Al–N bond cleavage in AlCl2(H2O)-NH2 (a cluster model of AlN) by HF in aqueous solution, explicit solvation by 3 further H2O, 1 mol dm⁻³ etchant, mechanism in which the metal first coordinates the new ligand
functional: ωB97M-V/C-PCM//B3LYP-D4
remark: this method missed its lab check; the change with temperature is unreliable; the metal has fewer neighbors than in many solids, so may react far more easily than its film; the metal may hold too few waters; ωB97M-V's barriers on metals are below measured ones
log10 of the Eyring rate constant per bond (s⁻¹) at 80 °C and 1 M etchant: 3.8

Si-Si bond cleavage in SiF$_{3}$-SiH$_{3}$ (a cluster model of silicon) by NH$_{2}$O⁻ in aqueous solution, 3 further explicit waters, etchant at 1 mol/L, associative path
functional: r2SCAN-D4/SMD//B3LYP-D4
remark: this method missed its lab check; the change with temperature is unreliable
log10 of the Eyring rate constant per bond (s⁻¹) at 80 °C and 1 M etchant: 5.8

the aqueous oxidation of the Ge-H bond of Ge(GeH3)3-H (a cluster model of germanium) by H2O2 with F⁻, 3 further explicit waters, etchant at 1 mol/L, its parts already together, one-step oxidation
functional: PBE0-D3(BJ)/SMD//B3LYP-D4
remark: this method missed its lab check; the change with temperature is unreliable; B3LYP-D4 and ωB97M-V disagree, so the saddle may be misplaced; ωB97M-V's barriers for Ge and SiGe are far above those from measured etch rates
decadic logarithm of the Eyring–Polanyi rate per bond in s⁻¹ at 80 °C with the pre-formed etchant complex at 1 mol dm⁻³: -6.9

Hf-O bond breaking by OH⁻(aq) in HfO$_{2}$ modeled as a Hf(OH)F$_{2}$-OHf(OH)$_{3}$ cluster, 3 further explicit waters, etchant at 1 mol/L, hydrolysis
functional: r2SCAN-D4/SMD//B3LYP-D4
remark: this method missed its lab check; the change with temperature is unreliable; the metal has fewer neighbors than in many solids, so may react far more easily than its film; the metal may hold too few waters; ωB97M-V's barriers on metals are below measured ones; forms with a further bridge, which can be much lower, were left out
log10 of the Eyring rate constant per bond (s⁻¹) at 80 °C and 1 M etchant: 3.9

Ga–O scission reaction between HF and a water-solvated gallium silicate cluster (Ga(OH)$_{2}$(H$_{2}$O)-OSi(OH)$_{3}$), 3 further explicit waters, etchant at 1 mol/L, a path on which the metal first binds the new group
functional: PBE0-D3(BJ)/SMD//B3LYP-D4
remark: this method missed its lab check; the change with temperature is unreliable; the metal has fewer neighbors than in many solids, so may react far more easily than its film; the metal may hold too few waters; ωB97M-V's barriers on metals are below measured ones; forms with a further bridge, which can be much lower, were left out
log10 of the Eyring rate constant per bond (s⁻¹) at 80 °C and 1 M etchant: 7.4

Ga-N bond breaking by HF$_{2}$⁻(aq) in GaN modeled as a Ga(OH)$_{2}$(H$_{2}$O)-NHGa(OH)$_{2}$(H$_{2}$O) cluster, 3 further explicit waters, etchant at 1 mol/L, a path on which the metal first binds the new group
functional: ωB97M-V/C-PCM//B3LYP-D4
remark: this method missed its lab check; the change with temperature is unreliable; the metal has fewer neighbors than in many solids, so may react far more easily than its film; the metal may hold too few waters; ωB97M-V's barriers on metals are below measured ones; forms with a further bridge, which can be much lower, were left out
log10 of the Eyring rate constant per bond (s⁻¹) at 80 °C and 1 M etchant: 5.8

aqueous cleavage of the Si-Si bond of Si(OH)3-SiH2BH3⁻ (a cluster model of boron-doped silicon) by water, 3 further explicit waters, in pure water, associative path
functional: r2SCAN-D4/SMD//B3LYP-D4
remark: this method missed its lab check; the change with temperature is unreliable
per-bond log10 TST rate (rate in s⁻¹) in water alone at T = 80 °C: -10.3
per-bond log10 TST rate (rate in s⁻¹) in water alone at T = 160 °C: -7.8

the aqueous oxidation of the Si-Si bond of SiH(OH)-SiH2 in the ring SiH(OH)(SiH2)3 (a cluster model of amorphous silicon) by HO2⁻, 3 further explicit waters, etchant at 1 mol/L, multistep oxidation
functional: ωB97M-V/C-PCM//B3LYP-D4
remark: this method missed its lab check; the change with temperature is unreliable
log10 of the Eyring rate constant per bond (s⁻¹) at 80 °C and 1 M etchant: 6.1

the aqueous cleavage of the Si-O bond of SiH2(GeH3)-OH (a cluster model of SiGe) by H3PO4, 3 further explicit waters, etchant at 1 mol/L, direct path with no adduct
functional: PBE0-D3(BJ)/SMD//B3LYP-D4
remark: this method missed its lab check; the change with temperature is unreliable
log10 of the Eyring rate constant per bond (s⁻¹) at 80 °C and 1 M etchant: 1.9
log10 of the Eyring rate constant per bond (s⁻¹) at 160 °C and 1 M etchant: 2.2

Si-O bond breaking by HF$_{2}$⁻(aq) in SiO$_{2}$ modeled as a SiF$_{3}$-OSiH$_{3}$ cluster, no further explicit waters, etchant at 1 mol/L, associative path
functional: r2SCAN-D4/SMD//B3LYP-D4
remark: this method missed its lab check; the change with temperature is unreliable; with so few waters the barrier may be far off
log10 of the Eyring rate constant per bond (s⁻¹) at 80 °C and 1 M etchant: 4.6

the aqueous cleavage of the Nb-O bond of NbO(OH)2-ONbO(OH)2 (a cluster model of Nb2O5) by OH⁻, 3 further explicit waters, etchant at 1 mol/L, hydrolysis
functional: ωB97M-V/C-PCM//B3LYP-D4
remark: this method missed its lab check; the change with temperature is unreliable; rough, as its top isn't a saddle; the metal has fewer neighbors than in many solids, so may react far more easily than its film; the metal may hold too few waters; ωB97M-V's barriers on metals are below measured ones; forms with a further bridge, which can be much lower, were left out
log10 of the Eyring rate constant per bond (s⁻¹) at 80 °C and 1 M etchant: 9.0

the aqueous cleavage of the Si-H bond of Si(SiH3)F2-H (a cluster model of silicon) by OH⁻ with N(CH3)4⁺, 3 further explicit waters, etchant at 1 mol/L, its parts already together, associative path
functional: PBE0-D3(BJ)/SMD//B3LYP-D4
remark: this method missed its lab check; the change with temperature is unreliable; another path, with a much lower barrier, may be taken instead
decadic logarithm of the Eyring–Polanyi rate per bond in s⁻¹ at 80 °C with the pre-formed etchant complex at 1 mol dm⁻³: 4.6

the aqueous oxidation of the Si-Si bond of SiF3-SiF3 (a cluster model of silicon) by H2O2, 3 further explicit waters, etchant at 1 mol/L, multistep oxidation
functional: LC-ωPBE-D3(BJ)/SMD//B3LYP-D4
remark: this method missed its lab check; the change with temperature is unreliable
log10 of the Eyring rate constant per bond (s⁻¹) at 80 °C and 1 M etchant: 4.9

the aqueous cleavage of the Ge-O bond of Ge(SiH3)3-OH (a cluster model of SiGe) by OH⁻, 3 further explicit waters, etchant at 1 mol/L, associative path
functional: ωB97M-V/C-PCM//B3LYP-D4
remark: this method missed its lab check; the change with temperature is unreliable
log10 of the Eyring rate constant per bond (s⁻¹) at 80 °C and 1 M etchant: 7.1

aqueous cleavage of the Si-O bond of the silicon oxynitride cluster model Si(NH$_{2}$)(OH)$_{2}$-OSiH$_{3}$ by HF with HCl, 3 further explicit waters, etchant at 1 mol/L, its parts already together, associative path
functional: PBE0-D3(BJ)/SMD//B3LYP-D4
remark: this method missed its lab check; the change with temperature is unreliable; probably overstates the barrier, as another protonated group would leave first
decadic logarithm of the Eyring–Polanyi rate per bond in s⁻¹ at 80 °C with the pre-formed etchant complex at 1 mol dm⁻³: 6.6

reaction of H$_{3}$PO$_{4}$ with Si(OSiH$_{3}$)F$_{2}$–OSiH$_{3}$ (model compound for SiO$_{2}$) that cleaves the Si–O linkage in aqueous solution, 1 further explicit water, etchant at 1 mol/L, associative path
functional: r2SCAN-D4/SMD//B3LYP-D4
remark: this method missed its lab check; the change with temperature is unreliable
log10 of the Eyring rate constant per bond (s⁻¹) at 80 °C and 1 M etchant: 4.4
log10 of the Eyring rate constant per bond (s⁻¹) at 160 °C and 1 M etchant: 4.0